First-principles data

At the DFT-r2SCAN level, monoclinic Ca3Ag2Ge4 [C2/m, #12] shows a Bader partial charge averaged over Ca sites of 1.39 e, a Bader partial charge averaged over Ag sites of -0.45 e and a Bader partial charge averaged over Ge sites of -0.82 e.
According to DFT-r2SCAN, hexagonal Mg3Bi [P6_3/mmc, #194] has a Bader partial charge averaged over Mg sites of 0.86 e and a Bader partial charge averaged over Bi sites of -2.57 e.
According to DFT-r2SCAN, monoclinic AgAsOF4 [P2_1/c, #14] has a Bader partial charge averaged over Ag sites of 0.86 e, a Bader partial charge averaged over As sites of 3.11 e, a Bader partial charge averaged over O sites of -1.16 e and a Bader partial charge averaged over F sites of -0.70 e.
At the DFT-r2SCAN level, cubic Pd2CuAl [Fm-3m, #225] shows a Bader partial charge averaged over Pd sites of -1.02 e, a Bader partial charge averaged over Cu sites of 0.18 e and a Bader partial charge averaged over Al sites of 1.86 e.
According to DFT-r2SCAN, monoclinic Sc4OsCl4 [C2/c, #15] has a Bader partial charge averaged over Sc sites of 1.59 e, a Bader partial charge averaged over Os sites of -3.07 e and a Bader partial charge averaged over Cl sites of -0.82 e.
According to DFT-r2SCAN, rhombohedral CaLa3Ni8 [R3m, #160] has a Bader partial charge averaged over Ca sites of 1.23 e, a Bader partial charge averaged over La sites of 1.13 e and a Bader partial charge averaged over Ni sites of -0.58 e.
At the r2SCAN+rVV10 level, monoclinic Tl5AsSe [P2_1/m, #11] shows a Bader partial charge averaged over Tl sites of 0.32 e, a Bader partial charge averaged over As sites of -0.73 e and a Bader partial charge averaged over Se sites of -0.86 e.
According to DFT-r2SCAN, α-La(IO3)3 has a Bader partial charge averaged over La sites of 2.33 e, a Bader partial charge averaged over I sites of 2.71 e and a Bader partial charge averaged over O sites of -1.16 e.
According to DFT-r2SCAN, orthorhombic MgHgSnS4 [Imma, #74] has a Bader partial charge averaged over Mg sites of 1.70 e, a Bader partial charge averaged over Hg sites of 0.63 e, a Bader partial charge averaged over Sn sites of 1.70 e and a Bader partial charge averaged over S sites of -1.01 e.
At the r2SCAN+rVV10 level, monoclinic CsKInCl3 [C2/m, #12] shows a Bader partial charge averaged over Cs sites of 0.86 e, a Bader partial charge averaged over K sites of 0.85 e, a Bader partial charge averaged over In sites of 0.68 e and a Bader partial charge averaged over Cl sites of -0.80 e.
According to r2SCAN+rVV10, trigonal LaAgP2Se6 [P-31c, #163] has a Bader partial charge averaged over Ag sites of 0.34 e, a Bader partial charge averaged over La sites of 1.87 e, a Bader partial charge averaged over P sites of 0.44 e and a Bader partial charge averaged over Se sites of -0.51 e.
At the DFT-r2SCAN level, Y4CuSe3 [I4/mmm] shows a Bader partial charge averaged over Y sites of 1.67 e, a Bader partial charge averaged over Cu sites of -1.91 e and a Bader partial charge averaged over Se sites of -1.59 e.
According to r2SCAN+rVV10, cubic Ba3SnS4 [Pm-3m, #221] has a Bader partial charge averaged over Ba sites of 1.46 e, a Bader partial charge averaged over Sn sites of 0.96 e and a Bader partial charge averaged over S sites of -1.33 e.
According to DFT-r2SCAN, HfVCo [Amm2] has a Bader partial charge averaged over Hf sites of 1.22 e, a Bader partial charge averaged over V sites of 0.02 e and a Bader partial charge averaged over Co sites of -1.24 e.
At the DFT-r2SCAN level, tetragonal LaPdAuAl2 [P4/nmm, #129] shows a Bader partial charge averaged over La sites of 1.57 e, a Bader partial charge averaged over Pd sites of -2.63 e, a Bader partial charge averaged over Au sites of -1.74 e and a Bader partial charge averaged over Al sites of 1.40 e.
According to r2SCAN+rVV10, ZnHPO4·H2O [P-1] has a Bader partial charge averaged over Zn sites of 1.45 e, a Bader partial charge averaged over H sites of 0.65 e, a Bader partial charge averaged over P sites of 3.88 e and a Bader partial charge averaged over O sites of -1.46 e.